formula & space group & case & method & result \\
\hline
CaCo2Si2 & I4/mmm & - & HSE06 & calculated band gap 0.00 eV \\
ordered Hg0.6Zn0.4Te & Imm2 & (1 0 0) surface, 8.9 Å thick & LDA & EA 4.28 eV \\
VMo8 & I4/mmm & (100) surface, 9.3 Å film & r²SCAN & specific surface energy 3.48 J/m² \\
Zr3IrRh2Zn3 & P-62m & (10-10) surface, 18.8 Å thick & vdW-DF3-opt1 & electronic density of states near the Fermi level (within about 0.2 eV) 0.749 states/eV per atom \\